[Ce(C₂HO₄)(H₂O)₈]³⁺ complex in water, capped square antiprismatic, singlet, ligand bound by 1 carboxyl O, protonated at carboxyl O; ligand, in any protonation state: oxalate / B3LYP-D4/C-PCM with 12 explicit outer waters / avg. d(Ce–O_carboxyl): 2.264 angstrom / d_avg(Ce–OH₂): 2.482 angstrom / number of H-bonds donated to outer-shell waters: 14 / number of H-bonds accepted from outer-shell waters: 4